Calculated properties

With r2SCAN+U, we obtain for NiTaO4 in I4_1md a ratio of bulk modulus to shear modulus of 2.10, a longitudinal sound velocity of 6.31 km s⁻¹, a transverse elastic wave velocity vt of 3.40 km s⁻¹, an average sound speed v_avg of 3.80 km s⁻¹, a Debye temperature (ΘD) of 513 K and a glass limit of κ_lat of 1.5 W m⁻¹ K⁻¹.
With r2SCAN+rVV10, we obtain for SnSb4Se7 in P-3m1 a ratio of bulk modulus to shear modulus of 1.61, a longitudinal sound velocity of 3.39 km s⁻¹, a transverse elastic wave velocity vt of 1.97 km s⁻¹, an average sound speed v_avg of 2.19 km s⁻¹, a Debye temperature (ΘD) of 217 K and a glass limit of κ_lat of 0.45 W m⁻¹ K⁻¹.